DFT results

With PBE, we obtain for Fe6Co in C2/m a formation energy from the elements of 0.0 eV per atom.